First-principles data

DFT (r2SCAN) predicts that the (105) surface plane of neodymium iron germanide (NdFe₂Ge₂) (#139) has a surface energy of 1.37 J m-2.

DFT (r2SCAN) gives calcium neodymium nickel oxide (CaNdNiO₄) (#107) an average volume per atom of 12.0 Å^3/atom.

DFT (r2SCAN) predicts that the (111) surface of delta-YH2 (Fm-3m) has an electron work function of 2.84 eV.

r2SCAN+rVV10 gives calcium bismuth phosphide (Ca₃BiP) (#221) a bulk modulus of 41 GPa.

r2SCAN+DMFT at 600 K with a fixed double counting predicts that titanium tin antimonide (Ti₄SnSb) (#107) has a DMFT magnetic-ion character of the band-edge states (lesser of the two edge values, 0 if there is no gap or a broad band defines it) of 0.00 %.

DFT (r2SCAN) gives the Nd-Ni-Sn compound NdNiSn (#62) (remark: 4f levels left out) a calculated energy band gap of 0.00 eV.

r2SCAN+U predicts that rhombohedral LaFeO3 (R-3c) has a maximum local magnetic moment of 3.92 μ_B, a net magnetization of 0.00 T and an energy of the lowest non-ferromagnetic order relative to the ferromagnetic state of -252 meV per magnetic atom. Experiment gives LaFeO3 (Pnma) an ordered moment of 4.6 μB (for Fe) and a saturation magnetisation of 0.008294 T (weak ferromagnetism of canted antiferromagnet).

diffusion Monte Carlo on cohesion (with LDA's fixed nodes, against r2SCAN) gives NaC₆H₃O₄N₂·2H₂O (#2) a cohesive energy correction ΔE_coh from diffusion quantum Monte Carlo of -0.03 eV atom⁻¹.

PBEsol+DMFT at 600 K gives Co₂As₂O₅ (#15) (double counting: following, bands: pbesol, kelvin: 600) a fractional character of one magnetic ion type at the poorer band-gap edge from DMFT of 27 %.

r2SCAN+DMFT at 600 K, paramagnetic gives gamma-Nb4N3 (I4/mmm) a DMFT mass enhancement of 1.09, a coefficient of the T-linear electronic heat capacity per formula unit in DMFT of 7.0 mJ/(mol K²), an instantaneous local moment from dynamical mean-field theory of 1.619 μ_B, a long-time local moment from DMFT of 0.08 μ_B and a PM-state E_gap (DMFT) of 0.0 eV. In the lab, NbN0.75 (alloy) shows a band gap of 0 eV (metallic, no gap).

DFT (r2SCAN) gives the (112) surface plane of Mn-Co-Al compound MnCo₆Al₅ (#65) a surface energy of 2.61 J m-2.

r2SCAN+U predicts that the (10-1) surface of PbTi2O6 (C2/m) has an ionization potential of 7.26 eV.